Hf2Zr2Ta3NbSn4 [C2] by r2SCAN meta-GGA (remark: doubtful: the cell and its end members may not have kept one structure) -> mixing enthalpy with respect to I4mm HfZrNb2Sn2 and I4mm HfZrTa2Sn2 0.117 meV atom⁻¹